We ran r²SCAN on orthorhombic Sc3Sb2As (#71) and found that its ρ_calc is 5.28 g/cm3, its decomposition energy (negative if stable) is 29 meV atom⁻¹, its cohesive energy (E_coh) is 4.59 eV per atom and its density of states at the Fermi energy is 0.14 per eV per atom.
When tetragonal NaLa3Te4 (#139) is calculated with r²SCAN, the ρ_calc is 5.78 g/cm3, the decomposition energy (negative if stable) is -3 meV atom⁻¹ and the density of states at the Fermi energy is 0.47 per eV per atom.
When HfAu3 (Pmmn) is calculated with r²SCAN, the ρ_calc is 17.78 g/cm3, the decomposition energy (negative if stable) is -11 meV atom⁻¹, the cohesive energy (E_coh) is 4.66 eV per atom and the density of states at the Fermi energy is 0.41 per eV per atom.
We ran r2SCAN+rVV10 on BiCuTe2 (P3m1) and found that its ρ_calc is 7.53 g/cm3, its decomposition energy (negative if stable) is 42 meV atom⁻¹ and its cohesive energy (E_coh) is 3.07 eV per atom.
When CaHfO3 (Cmcm) is calculated with r²SCAN, the ρ_calc is 7.12 g/cm3, the decomposition energy (negative if stable) is 65 meV atom⁻¹ and the cohesive energy (E_coh) is 6.98 eV per atom.
When PbFCl-type NdSeF is calculated with r2SCAN+D4, the ρ_calc is 6.94 g/cm3 and the decomposition energy (negative if stable) is -14 meV atom⁻¹.
We ran r²SCAN on orthorhombic Ba4In6O13 (#45) and found that its ρ_calc is 6.61 g/cm3, its decomposition energy (negative if stable) is 32 meV atom⁻¹ and its cohesive energy (E_coh) is 4.78 eV per atom.
When rhombohedral ScWN3 (#161) is calculated with r²SCAN, the ρ_calc is 7.79 g/cm3, the decomposition energy (negative if stable) is 50 meV atom⁻¹ and the cohesive energy (E_coh) is 6.37 eV per atom.
When Sc2AsS (R-3m) is calculated with r²SCAN, the ρ_calc is 4.27 g/cm3, the decomposition energy (negative if stable) is 6 meV atom⁻¹ and the density of states at the Fermi energy is 0.37 per eV per atom.
We ran r2SCAN+rVV10 on rhombohedral Pt2Te3 (#166) and found that its ρ_calc is 10.70 g/cm3, its decomposition energy (negative if stable) is -2 meV atom⁻¹, its cohesive energy (E_coh) is 4.37 eV per atom and its density of states at the Fermi energy is 0.26 per eV per atom.
We ran r²SCAN on orthorhombic Cu3In (#59) and found that its ρ_calc is 9.18 g/cm3, its decomposition energy (negative if stable) is 26 meV atom⁻¹, its cohesive energy (E_coh) is 3.52 eV per atom and its density of states at the Fermi energy is 0.31 per eV per atom.
When tetragonal Sr2MnRuO6 (#87) is calculated with r²SCAN, the ρ_calc is 5.99 g/cm3, the decomposition energy (negative if stable) is 11 meV atom⁻¹, the cohesive energy (E_coh) is 5.35 eV per atom and the density of states at the Fermi energy is 0.08 per eV per atom.
We ran r²SCAN on orthorhombic Mn2CoB2 (#65) and found that its ρ_calc is 6.89 g/cm3, its decomposition energy (negative if stable) is 39 meV atom⁻¹, its cohesive energy (E_coh) is 5.09 eV per atom and its density of states at the Fermi energy is 0.34 per eV per atom.
When orthorhombic Mn2GaB2 (#65) is calculated with r²SCAN, the ρ_calc is 6.72 g/cm3, the decomposition energy (negative if stable) is 89 meV atom⁻¹, the cohesive energy (E_coh) is 4.62 eV per atom and the density of states at the Fermi energy is 0.29 per eV per atom.
When TmPd2Si (Pnma) is calculated with r²SCAN, the ρ_calc is 9.99 g/cm3, the decomposition energy (negative if stable) is -8 meV atom⁻¹ and the density of states at the Fermi energy is 0.31 per eV per atom.
When InSiS3 (P-31m) is calculated with r2SCAN+rVV10, the ρ_calc is 3.63 g/cm3, the decomposition energy (negative if stable) is -1 meV atom⁻¹ and the cohesive energy (E_coh) is 4.07 eV per atom.
We ran r²SCAN on SrHfTeO6 (P312) and found that its ρ_calc is 6.12 g/cm3, its decomposition energy (negative if stable) is 14 meV atom⁻¹ and its cohesive energy (E_coh) is 5.61 eV per atom.
We ran r2SCAN+rVV10 on tetragonal Cd2SnSiP4 (#82) and found that its ρ_calc is 4.46 g/cm3, its decomposition energy (negative if stable) is 3 meV atom⁻¹ and its cohesive energy (E_coh) is 3.36 eV per atom.
We ran r2SCAN+rVV10 on monoclinic NbI3Cl (#12) and found that its ρ_calc is 5.03 g/cm3, its decomposition energy (negative if stable) is 49 meV atom⁻¹ and its cohesive energy (E_coh) is 3.26 eV per atom.
We ran r2SCAN+rVV10 on rhombohedral Sr6Nb7O21 (#148) and found that its ρ_calc is 5.58 g/cm3, its decomposition energy (negative if stable) is 1 meV atom⁻¹, its cohesive energy (E_coh) is 6.67 eV per atom and its density of states at the Fermi energy is 0.22 per eV per atom.
When monoclinic Fe9Co2 (#12) is calculated with r²SCAN, the ρ_calc is 8.11 g/cm3, the decomposition energy (negative if stable) is 19 meV atom⁻¹, the cohesive energy (E_coh) is 4.76 eV per atom and the density of states at the Fermi energy is 0.49 per eV per atom.
We ran r2SCAN+rVV10 on rhombohedral CaSn2Sb2 (#166) and found that its ρ_calc is 5.69 g/cm3, its decomposition energy (negative if stable) is -11 meV atom⁻¹, its cohesive energy (E_coh) is 3.41 eV per atom and its density of states at the Fermi energy is 0.06 per eV per atom.
We ran r²SCAN on HfTaN2 (Pbcm) and found that its ρ_calc is 14.53 g/cm3, its decomposition energy (negative if stable) is 102 meV atom⁻¹, its cohesive energy (E_coh) is 7.51 eV per atom and its density of states at the Fermi energy is 0.28 per eV per atom.
When RbAu3Ga2 (Pnma) is calculated with r²SCAN, the ρ_calc is 10.17 g/cm3, the decomposition energy (negative if stable) is -22 meV atom⁻¹, the cohesive energy (E_coh) is 3.14 eV per atom and the density of states at the Fermi energy is 0.28 per eV per atom.